Simulation summary

Compound; Space group; Method; Result
Al2InN3; Cm, #8; GGA-PBE; average volume per atom 12.3 Å^3/atom
NbMo2CN2; Pm, #6; MACE-MPA-0 (machine-learned potential); lowest zone-center optical phonon frequency (negative if imaginary) 68.18 cm-1